DFT results

compound	space group	functional	volume per atom [A^3/atom]
LiSn<sub>2</sub>I<sub>5</sub>	C2, #5	GGA-PBEsol	37.9